When monoclinic Ti2W2C3 in C2/m is calculated with r2SCAN meta-GGA, the shortest distance between two atoms is 2.096 Å.